Calculated properties

When polar orthorhombic (Pca21) HfO2 with Lu on 3.12% of the cation sites and Ta on 3.12% of the cation sites (stress-free, one quasi-random Hf30LuTaO64 cell) is calculated with r2SCAN (remark: not checked against measurements), the bulk modulus (Voigt–Reuss–Hill average) is 218 GPa and the modulus of rigidity (Hill average) is 117 GPa.
We ran r2SCAN+rVV10 on atomic F adsorbed on bare α-Al2O3(1-102) (coverage 0.82 per nm²) (remark: the gap nearly closes, so it's sensitive to the cell and method) and found that its d_min(F_ads-Al_surf) is 1.67 angstrom.